Relaxed structures from a DFT study of interstitial Ti at the perfect screw dislocation in Ge (Fd-3m)

They can include metastable forms and reference structures, such as a clean host or a free molecule. Learned potentials proposed many of the starting structures, and made any amorphous part.

The defect in the dipole's cell (Ge576Ti), relaxed in r2SCAN:
577
Lattice="21.2816 -19.7002 2.0054 20.7081 19.7002 -2.014 0 0 16.0607" pbc="T T T"
Ge 30.169 10.265 -0.954
Ge 13.859 9.393 -0.817
Ge 27.821 7.062 -0.718
Ge 27.83 9.504 -0.734
Ge 16.184 10.211 -0.646
Ge 23.176 10.285 -0.563
Ge 16.184 12.667 -0.646
Ge 25.486 13.586 -0.599
Ge 18.552 6.152 -0.514
Ge 25.517 6.2 -0.53
Ge 20.871 6.987 -0.483
Ge 20.854 9.448 -0.54
Ge 23.162 12.748 -0.52
Ge 18.497 13.512 -0.51
Ge 18.589 3.691 -0.352
Ge 25.532 3.742 -0.377
Ge 18.478 15.971 -0.376
Ge 23.225 2.894 -0.297
Ge 20.786 16.822 -0.325
Ge 14.192 -0.472 0.047
Ge 27.825 -0.398 0.043
Ge 16.452 0.381 -0.04
Ge 23.254 0.437 -0.045
Ge 40.852 0.413 0.009
Ge 20.73 19.275 -0.041
Ge 34.001 0.387 0.052
Ge 5.84 0.465 0.093
Ge 25.733 -3.671 0.386
Ge 14.114 -2.936 0.377
Ge 5.718 2.913 0.381
Ge 28.049 -2.83 0.514
Ge 29.974 0.63 0.481
Ge 36.094 3.654 0.469
Ge 8.05 3.664 0.627
Ge 11.836 -3.874 0.679
Ge 33.777 2.811 0.672
Ge 8.045 6.142 0.719
Ge 30.461 -6.972 0.812
Ge 11.825 -6.293 0.768
Ge 31.343 7.001 0.974
Ge 10.356 9.408 0.964
Ge 31.356 9.454 1.01
Ge 9.47 -6.978 1.113
Ge 32.797 -6.21 1.112
Ge 32.823 -3.755 1.136
Ge 10.359 6.944 1.062
Ge 12.697 10.167 1.167
Ge 28.988 6.304 1.272
Ge 26.672 10.303 1.321
Ge 12.753 2.801 1.392
Ge 28.98 3.888 1.379
Ge 15.048 6.114 1.351
Ge 17.356 9.413 1.396
Ge 24.346 9.476 1.437
Ge 26.669 12.767 1.368
Ge 15.024 13.434 1.36
Ge 35.135 -2.938 1.485
Ge 7.062 -2.786 1.452
Ge 15.072 3.651 1.527
Ge 22.04 6.174 1.543
Ge 17.368 6.952 1.467
Ge 24.357 7.015 1.486
Ge 19.676 10.247 1.465
Ge 19.662 12.706 1.502
Ge 21.978 13.545 1.513
Ge 4.743 -3.646 1.567
Ge 26.708 2.92 1.634
Ge 10.756 -0.567 1.68
Ge 19.759 2.867 1.702
Ge 22.068 3.714 1.694
Ge 21.943 16.002 1.66
Ge 35.171 -0.502 1.929
Ge 17.533 -0.449 2.038
Ge 24.361 -0.4 2.013
Ge 2.301 0.434 2.003
Ge 12.974 0.373 1.963
Ge 19.829 0.411 1.99
Ge 37.432 0.382 2.023
Ge 26.618 0.452 1.961
Ge 6.97 -0.349 2.127
Ge 20.06 -16.835 2.301
Ge 22.361 -15.983 2.314
Ge 22.227 -3.701 2.293
Ge 17.591 -2.907 2.277
Ge 24.53 -2.849 2.329
Ge 22.328 -13.526 2.446
Ge 19.951 -7 2.44
Ge 22.263 -6.158 2.439
Ge 15.285 -3.752 2.389
Ge 37.289 2.826 2.403
Ge 4.546 3.731 2.396
Ge 17.669 -12.754 2.508
Ge 24.641 -12.689 2.512
Ge 17.652 -10.296 2.55
Ge 24.632 -10.23 2.537
Ge 19.969 -9.458 2.492
Ge 15.3 -6.209 2.537
Ge 15.348 -13.585 2.625
Ge 26.945 -6.934 2.588
Ge 29.286 -3.669 2.614
Ge 10.624 -2.893 2.625
Ge 26.947 -9.39 2.663
Ge 12.986 -9.489 2.775
Ge 12.987 -7.04 2.765
Ge 29.28 -6.14 2.755
Ge 9.2 3.001 2.761
Ge 32.561 3.659 2.8
Ge 32.552 6.122 2.89
Ge 30.015 0.661 2.992
Ge 33.989 -7.09 3.128
Ge 31.635 -2.963 3.106
Ge 9.1 0.593 3.053
Ge 11.547 6.11 3.145
Ge 30.184 10.251 3.084
Ge 8.3 -6.135 3.196
Ge 13.871 9.372 3.23
Ge 8.315 -3.659 3.302
Ge 30.201 3.052 3.309
Ge 11.552 3.641 3.304
Ge 13.876 6.916 3.324
Ge 27.846 7.03 3.345
Ge 27.842 9.487 3.309
Ge 16.186 10.214 3.392
Ge 16.179 12.673 3.409
Ge 25.48 13.577 3.414
Ge 36.318 -3.825 3.45
Ge 18.542 6.142 3.51
Ge 25.528 6.199 3.494
Ge 20.861 6.98 3.536
Ge 20.849 9.44 3.48
Ge 23.169 10.279 3.457
Ge 23.159 12.739 3.499
Ge 18.493 13.515 3.521
Ge 3.541 -2.843 3.639
Ge 16.261 2.828 3.607
Ge 25.554 3.74 3.639
Ge 38.6 -2.923 3.664
Ge 23.244 2.894 3.727
Ge 18.574 3.679 3.668
Ge 18.461 15.974 3.67
Ge 20.769 16.824 3.707
Ge 31.811 -0.641 3.926
Ge 27.939 -0.344 3.927
Ge 34.016 0.371 3.917
Ge 38.584 -0.468 3.988
Ge 3.374 -0.4 4.005
Ge 20.999 -0.419 4.027
Ge 16.308 0.379 3.992
Ge 23.281 0.439 4.009
Ge 40.87 0.394 4.023
Ge 20.687 19.273 4.032
Ge 13.989 -0.486 4.103
Ge 5.634 0.45 4.081
Ge 23.524 -16.814 4.295
Ge 18.887 -16.024 4.35
Ge 18.758 -3.732 4.301
Ge 21.061 -2.876 4.269
Ge 18.786 -6.19 4.442
Ge 25.735 -3.653 4.388
Ge 14.112 -2.937 4.395
Ge 5.711 2.914 4.4
Ge 18.844 -13.566 4.49
Ge 25.806 -13.513 4.522
Ge 21.157 -12.722 4.466
Ge 21.141 -10.263 4.501
Ge 23.458 -9.424 4.53
Ge 16.473 -7.029 4.531
Ge 23.444 -6.962 4.47
Ge 28.053 -2.799 4.485
Ge 36.095 3.626 4.479
Ge 16.482 -9.488 4.575
Ge 25.762 -6.121 4.55
Ge 14.172 -12.782 4.682
Ge 28.126 -12.701 4.682
Ge 14.167 -10.328 4.731
Ge 28.12 -10.247 4.685
Ge 11.778 -3.687 4.657
Ge 33.794 2.755 4.667
Ge 7.99 3.852 4.683
Ge 30.448 -7.013 4.823
Ge 11.78 -6.167 4.773
Ge 7.997 6.271 4.751
Ge 30.449 -9.468 4.918
Ge 31.392 6.89 4.999
Ge 10.355 9.42 4.983
Ge 31.373 9.377 5.028
Ge 9.469 -6.977 5.149
Ge 32.809 -6.339 5.099
Ge 32.819 -3.926 5.082
Ge 10.351 6.962 5.074
Ge 12.694 10.178 5.199
Ge 29.047 6.158 5.305
Ge 26.661 10.307 5.336
Ge 35.125 -3.067 5.432
Ge 7.072 -2.819 5.435
Ge 12.764 2.762 5.445
Ge 29.077 3.691 5.436
Ge 15.047 6.1 5.388
Ge 17.356 9.413 5.427
Ge 26.656 12.765 5.387
Ge 14.993 13.486 5.401
Ge 17.366 6.948 5.494
Ge 24.352 7.008 5.501
Ge 24.343 9.468 5.453
Ge 19.678 10.246 5.486
Ge 19.669 12.707 5.522
Ge 21.987 13.551 5.53
Ge 4.752 -3.663 5.576
Ge 15.079 3.63 5.561
Ge 22.036 6.171 5.557
Ge 35.223 -0.636 5.732
Ge 9.071 0.549 5.696
Ge 19.757 2.862 5.714
Ge 26.742 2.912 5.65
Ge 22.066 3.712 5.704
Ge 21.956 16.011 5.674
Ge 17.541 -0.454 6.005
Ge 6.857 -0.391 5.994
Ge 24.505 -0.391 6.021
Ge 37.424 0.338 6.046
Ge 19.827 0.405 5.982
Ge 26.823 0.462 5.958
Ge 12.852 0.327 6.131
Ge 2.282 0.429 6.083
Ge 20.048 -16.853 6.322
Ge 22.352 -16.003 6.329
Ge 22.237 -3.695 6.306
Ge 17.586 -2.911 6.285
Ge 24.545 -2.845 6.342
Ge 15.281 -3.762 6.409
Ge 31.558 -0.757 6.377
Ge 37.259 2.788 6.429
Ge 4.538 3.731 6.41
Ge 22.324 -13.545 6.462
Ge 17.662 -12.765 6.525
Ge 24.637 -12.707 6.528
Ge 19.966 -9.46 6.511
Ge 19.954 -7 6.459
Ge 15.298 -6.221 6.544
Ge 22.268 -6.155 6.455
Ge 15.346 -13.609 6.645
Ge 17.65 -10.304 6.567
Ge 24.62 -10.251 6.552
Ge 26.92 -6.988 6.592
Ge 29.212 -3.734 6.586
Ge 9.202 2.876 6.629
Ge 26.943 -9.446 6.67
Ge 12.977 -7.041 6.729
Ge 12.981 -9.503 6.758
Ge 29.239 -6.188 6.756
Ge 10.625 -3.022 6.79
Ge 32.646 3.443 6.933
Ge 32.58 5.981 6.939
Ge 31.565 -3.122 6.978
Ge 10.725 -0.612 7.07
Ge 30.176 10.242 7.069
Ge 33.978 -7.083 7.165
Ge 8.277 -6.129 7.215
Ge 11.528 6.117 7.155
Ge 8.275 -3.659 7.347
Ge 11.513 3.642 7.289
Ge 13.862 6.924 7.344
Ge 27.848 7.011 7.314
Ge 13.86 9.389 7.259
Ge 27.843 9.467 7.297
Ge 30.271 2.791 7.406
Ge 16.177 10.233 7.412
Ge 16.168 12.701 7.425
Ge 25.486 13.589 7.437
Ge 36.24 -3.755 7.517
Ge 33.639 -0.28 7.525
Ge 18.553 6.146 7.528
Ge 25.531 6.184 7.499
Ge 20.857 9.444 7.498
Ge 23.176 10.284 7.472
Ge 23.166 12.746 7.516
Ge 18.492 13.523 7.53
Ge 3.563 -2.84 7.646
Ge 16.284 2.828 7.635
Ge 25.554 3.725 7.645
Ge 20.87 6.985 7.553
Ge 38.548 -2.902 7.694
Ge 23.243 2.886 7.73
Ge 18.588 3.686 7.686
Ge 18.46 15.981 7.666
Ge 20.771 16.827 7.712
Ge 3.521 -0.393 8.027
Ge 20.998 -0.423 8.025
Ge 27.92 -0.421 8.049
Ge 16.448 0.381 7.997
Ge 23.308 0.429 7.989
Ge 30.211 0.374 8.023
Ge 20.699 19.282 7.989
Ge 14.191 -0.474 8.081
Ge 38.44 -0.456 8.102
Ge 40.75 0.388 8.065
Ge 5.84 0.471 8.129
Ge 23.512 -16.813 8.325
Ge 18.756 -3.729 8.313
Ge 21.065 -2.88 8.283
Ge 18.858 -16.045 8.371
Ge 25.719 -3.686 8.396
Ge 14.113 -2.939 8.41
Ge 5.718 2.92 8.412
Ge 18.833 -13.583 8.505
Ge 25.806 -13.512 8.547
Ge 21.147 -12.735 8.478
Ge 21.136 -10.275 8.515
Ge 23.451 -9.434 8.545
Ge 16.463 -7.038 8.547
Ge 23.437 -6.975 8.485
Ge 18.778 -6.191 8.457
Ge 28.029 -2.858 8.502
Ge 36.063 3.593 8.522
Ge 16.472 -9.501 8.592
Ge 25.753 -6.145 8.558
Ge 14.159 -12.798 8.699
Ge 14.145 -10.324 8.741
Ge 28.115 -10.226 8.732
Ge 11.835 -3.878 8.71
Ge 8.051 3.674 8.659
Ge 28.118 -12.676 8.751
Ge 30.435 -6.987 8.835
Ge 11.824 -6.298 8.798
Ge 8.049 6.155 8.752
Ge 30.447 -9.447 8.937
Ge 33.83 2.498 8.892
Ge 32.793 -3.805 9.047
Ge 31.368 6.934 8.965
Ge 10.356 9.441 8.997
Ge 31.361 9.406 9.017
Ge 9.473 -6.994 9.14
Ge 32.773 -6.239 9.093
Ge 10.362 6.969 9.096
Ge 12.684 10.248 9.213
Ge 34.969 -2.633 9.319
Ge 29.027 6.198 9.287
Ge 26.678 10.29 9.341
Ge 12.755 2.803 9.425
Ge 29.034 3.75 9.365
Ge 15.05 6.116 9.397
Ge 17.357 9.42 9.433
Ge 26.674 12.758 9.392
Ge 14.967 13.624 9.361
Ge 7.064 -2.777 9.481
Ge 17.368 6.956 9.503
Ge 24.362 7.006 9.509
Ge 24.352 9.467 9.463
Ge 19.678 10.252 9.498
Ge 19.663 12.71 9.53
Ge 21.98 13.548 9.542
Ge 4.749 -3.643 9.6
Ge 15.073 3.652 9.566
Ge 22.045 6.166 9.57
Ge 10.757 -0.567 9.711
Ge 19.766 2.857 9.729
Ge 26.732 2.898 9.656
Ge 22.075 3.706 9.717
Ge 21.947 16.006 9.683
Ti 34.426 -0.009 9.818
Ge 24.455 -0.405 10.045
Ge 31.712 -0.297 10.016
Ge 2.28 0.44 10.03
Ge 12.973 0.374 9.995
Ge 19.842 0.402 10.015
Ge 26.745 0.441 9.991
Ge 17.541 -0.455 10.065
Ge 37.058 0.322 10.109
Ge 6.979 -0.342 10.154
Ge 20.026 -16.854 10.349
Ge 22.334 -15.995 10.348
Ge 22.24 -3.701 10.326
Ge 17.593 -2.914 10.307
Ge 15.286 -3.759 10.418
Ge 24.552 -2.857 10.359
Ge 4.548 3.744 10.425
Ge 22.316 -13.536 10.479
Ge 17.655 -12.776 10.541
Ge 24.631 -12.693 10.543
Ge 19.964 -9.466 10.523
Ge 19.953 -7.005 10.471
Ge 22.267 -6.16 10.47
Ge 37.267 2.792 10.466
Ge 17.647 -10.313 10.581
Ge 24.628 -10.233 10.568
Ge 26.941 -6.929 10.613
Ge 15.297 -6.218 10.565
Ge 29.258 -3.645 10.593
Ge 15.339 -13.634 10.652
Ge 26.943 -9.386 10.692
Ge 10.625 -2.893 10.655
Ge 12.984 -9.509 10.798
Ge 12.985 -7.055 10.791
Ge 29.27 -6.114 10.776
Ge 31.553 -2.742 10.827
Ge 9.205 3.009 10.79
Ge 32.545 3.68 10.845
Ge 32.533 6.139 10.935
Ge 9.107 0.6 11.081
Ge 30.179 10.253 11.081
Ge 33.957 -6.98 11.162
Ge 8.299 -6.133 11.214
Ge 11.551 6.126 11.173
Ge 8.316 -3.657 11.326
Ge 11.556 3.653 11.332
Ge 27.858 6.997 11.341
Ge 13.861 9.42 11.257
Ge 27.849 9.463 11.318
Ge 36.193 -3.558 11.407
Ge 30.201 3.039 11.377
Ge 13.872 6.95 11.355
Ge 16.173 10.272 11.395
Ge 16.151 12.753 11.389
Ge 25.482 13.578 11.435
Ge 18.548 6.135 11.534
Ge 25.533 6.188 11.513
Ge 20.854 9.439 11.505
Ge 23.173 10.277 11.481
Ge 23.163 12.738 11.522
Ge 18.484 13.54 11.532
Ge 16.266 2.82 11.634
Ge 20.865 6.978 11.561
Ge 38.552 -2.861 11.672
Ge 3.544 -2.837 11.665
Ge 30.131 0.62 11.684
Ge 23.246 2.886 11.748
Ge 18.579 3.674 11.692
Ge 25.555 3.729 11.654
Ge 18.453 16 11.659
Ge 20.768 16.835 11.718
Ge 3.382 -0.393 12.019
Ge 21.018 -0.424 12.045
Ge 38.506 -0.401 11.959
Ge 16.31 0.372 12.016
Ge 23.308 0.431 12.02
Ge 40.821 0.42 12.035
Ge 20.704 19.288 12.015
Ge 13.991 -0.49 12.129
Ge 27.926 -0.378 12.052
Ge 5.64 0.459 12.101
Ge 23.524 -16.806 12.323
Ge 18.763 -3.734 12.331
Ge 21.069 -2.879 12.3
Ge 33.873 0.555 12.271
Ge 18.856 -16.026 12.398
Ge 25.748 -3.657 12.43
Ge 14.111 -2.94 12.423
Ge 5.719 2.923 12.425
Ge 18.835 -13.568 12.525
Ge 21.151 -12.722 12.499
Ge 21.14 -10.262 12.532
Ge 23.448 -6.96 12.503
Ge 18.787 -6.192 12.472
Ge 28.076 -2.821 12.527
Ge 36.087 3.677 12.533
Ge 25.814 -13.497 12.551
Ge 16.478 -9.49 12.603
Ge 23.459 -9.421 12.562
Ge 16.473 -7.031 12.56
Ge 25.768 -6.12 12.585
Ge 14.164 -12.789 12.707
Ge 28.136 -12.672 12.713
Ge 28.136 -10.21 12.715
Ge 11.778 -3.691 12.684
Ge 7.997 3.865 12.709
Ge 14.164 -10.334 12.757
Ge 30.462 -6.929 12.845
Ge 11.78 -6.171 12.797
Ge 33.719 2.968 12.829
Ge 8.006 6.287 12.778
Ge 30.465 -9.404 12.948
Ge 32.763 -3.545 13.023
Ge 31.345 6.977 13.004
Ge 31.352 9.436 13.045
Ge 10.362 9.452 13.004
Ge 32.771 -6.06 13.084
Ge 10.359 6.986 13.098
Ge 9.466 -6.977 13.16
Ge 12.679 10.278 13.204
Ge 29.02 6.196 13.346
Ge 26.663 10.307 13.346
Ge 31.764 0.284 13.372
Ge 15.05 6.099 13.402
Ge 17.354 9.424 13.422
Ge 26.657 12.765 13.405
Ge 15 13.529 13.408
Ge 7.074 -2.818 13.46
Ge 35.101 -2.811 13.504
Ge 12.766 2.762 13.469
Ge 29.018 3.735 13.466
Ge 17.366 6.955 13.503
Ge 24.354 7.007 13.521
Ge 24.346 9.468 13.476
Ge 19.678 10.252 13.504
Ge 19.665 12.715 13.533
Ge 21.986 13.552 13.549
Ge 4.755 -3.662 13.598
Ge 15.082 3.629 13.582
Ge 22.038 6.17 13.581
Ge 9.072 0.552 13.721
Ge 19.758 2.861 13.738
Ge 26.706 2.921 13.688
Ge 22.067 3.711 13.727
Ge 21.954 16.013 13.688
Ge 17.542 -0.457 14.025
Ge 6.858 -0.389 14.016
Ge 19.826 0.405 13.995
Ge 26.766 0.469 14.015
Ge 24.468 -0.393 14.068
Ge 35.187 -0.383 14.061
Ge 2.296 0.438 14.09
Ge 37.46 0.415 14.076
Ge 12.853 0.327 14.157
Ge 20.063 -16.829 14.348
Ge 22.243 -3.692 14.342
Ge 17.587 -2.911 14.311
Ge 22.367 -15.987 14.359
Ge 15.282 -3.76 14.436
Ge 24.555 -2.844 14.381
Ge 4.551 3.738 14.438
Ge 22.336 -13.529 14.491
Ge 19.971 -9.452 14.541
Ge 19.956 -6.993 14.49
Ge 22.272 -6.151 14.488
Ge 37.296 2.851 14.459
Ge 17.666 -12.745 14.558
Ge 24.65 -12.688 14.558
Ge 17.653 -10.287 14.597
Ge 24.638 -10.229 14.583
Ge 26.952 -6.945 14.633
Ge 15.299 -6.217 14.572
Ge 15.342 -13.568 14.684
Ge 26.964 -9.411 14.704
Ge 29.265 -3.646 14.662
Ge 9.203 2.877 14.655
Ge 12.978 -9.493 14.783
Ge 12.978 -7.034 14.756
Ge 29.278 -6.12 14.801
Ge 10.626 -3.022 14.817
Ge 32.49 3.714 14.92
Ge 32.513 6.172 14.97
Ge 31.629 -2.977 15.116
Ge 10.725 -0.611 15.097
Ge 33.95 -6.942 15.154
Ge 8.278 -6.131 15.238
Ge 11.528 6.116 15.175
Ge 11.514 3.641 15.312
Ge 13.862 6.927 15.347
Ge 8.274 -3.661 15.373
Ge 36.273 -3.711 15.505
Ge 30.175 2.91 15.489
Ge 31.815 -0.586 15.611
Ge 38.588 -2.892 15.704
Ge 3.563 -2.842 15.668
Ge 16.286 2.827 15.658
Ge 3.521 -0.395 16.045
Ge 38.582 -0.444 16.037
Ge 20.962 -0.42 16.051
Ge 23.528 -16.805 16.348
Ge 18.753 -3.725 16.343
Ge 21.058 -2.876 16.312
Ge 18.892 -16.005 16.395
Ge 18.851 -13.552 16.534
Ge 21.164 -12.715 16.508
Ge 21.147 -10.259 16.544
Ge 23.446 -6.963 16.518
Ge 18.778 -6.185 16.487
Ge 25.815 -13.504 16.576
Ge 16.475 -9.484 16.622
Ge 23.462 -9.421 16.575
Ge 16.464 -7.025 16.578
Ge 25.764 -6.13 16.598
Ge 14.15 -12.757 16.736
Ge 28.127 -12.668 16.78
Ge 14.146 -10.292 16.775
Ge 28.127 -10.215 16.763
Ge 30.461 -9.438 16.969
